Computed values

r²SCAN predicts that ZrWTi₂ intermetallic in Fm3̄m has a density of 8.741 g/cm³, a mean distance to the nearest neighbour of 2.839 Å, a lattice constant a of 6.556 Å and a mean distance from the Ti site to its 8 nearest neighbours of 2.839 Å.
GGA-PBEsol gives AlZn₃ intermetallic in R3̄m (+1.5% biaxial strain in the (0001) plane) (remark: without LO-TO splitting) a highest zone-center phonon frequency of 269 cm-1.
LDA gives La₂InTe (lanthanum indium telluride) in Cmcm a volume of 31.7 Å³/atom.
GGA-PBEsol predicts that Zr₃Pd₄Bi₂As₂ (zirconium palladium bismuth arsenide) in I4̄2m has a volume of 21.7 Å³/atom.